Calculated properties

amorphous oxide with a metal composition of In:Ga:Zn = 2:1:3, In atom (with a share of the trapped electrons; neighbours O at 2.09, 2.11, 2.17, 2.29 and 2.49 Å; nearest metal In at 2.72 Å; 2.26 Å from the defect) at an O vacancy holding one H (charge -1; as H on metal; the missing O was bonded to 2 In and 2 Zn; nearest metals In at 1.4 Å, In at 2.3 Å, Zn at 2.4 Å, Zn at 3.1 Å and Zn at 3.1 Å); r2SCAN meta-GGA (remark: a learned potential made the glass; it may ionize in a larger cell; metals trap two of the electrons, and in HSE06 such forms are almost never as stable as charge +1); defect-induced increase in the s-electron population of the atom's sphere: 0.08
amorphous oxide with a metal composition of In:Ga:Zn = 3:1:1, Zn atom (with a share of the trapped electrons; neighbours O at 1.91, 1.97 and 2.05 Å; nearest metal In at 2.52 Å; 4.36 Å from the defect) at interstitial H (charge -1; as a hydroxyl; nearest metals In at 2.4 Å, In at 2.7 Å, In at 2.7 Å, In at 3.0 Å and Ga at 3.2 Å); r2SCAN meta-GGA (remark: a learned potential made the glass; the structure isn't a minimum in HSE06; it may ionize in a larger cell; metals trap two of the electrons, and in HSE06 such forms are almost never as stable as charge +1); defect-induced increase in the s-electron population of the atom's sphere: 0.10
a-InZnO (In:Zn = 2:1), In atom (with a share of the trapped electrons; neighbours O at 2.11, 2.21, 2.27 and 2.52 Å; nearest metal In at 2.86 Å; 1.65 Å from the defect) at an O vacancy (charge 0; the missing O was bonded to 3 In and 1 Zn; nearest metals In at 1.6 Å, Zn at 1.8 Å, In at 2.0 Å, In at 2.9 Å and In at 3.7 Å); r2SCAN meta-GGA (remark: a learned potential made the glass; includes a lasting rearrangement of the glass); defect-induced increase in the s-electron population of the atom's sphere: 0.19
amorphous In-Zn oxide (In:Zn = 1:2), In atom (with a share of the trapped electrons; neighbours O at 2.13, 2.16, 2.16, 2.22 and 2.25 Å; nearest metal Zn at 2.88 Å; 2.53 Å from the defect) at interstitial H (charge -1; as a hydroxyl; nearest metals Zn at 2.4 Å, In at 2.5 Å, Zn at 2.6 Å, In at 2.7 Å and Zn at 2.7 Å); r2SCAN meta-GGA (remark: a learned potential made the glass; it may ionize in a larger cell; metals trap two of the electrons, and in HSE06 such forms are almost never as stable as charge +1); defect-induced increase in the s-electron population of the atom's sphere: 0.05